[HSE06+D3(BJ)] orthorhombic InSbTe3 (space group No. 62), ultrathin sheet, layer count 4: ionization potential (IP) = 5.21 eV
[DFT (LDA)] Co2Pt2NiAl, (010)-oriented film, thickness t ≈ 7 Å (ordered-cell indices), Fe substitution at the outermost Al sites: near-Fermi-level density of states (DOS, window half-width ≈ 0.2 eV) = 1.259 states/eV per atom, spin polarisation in the vicinity of the Fermi level = -64.55 %, largest local spin magnetic moment μ_spin = 2.955 μ_B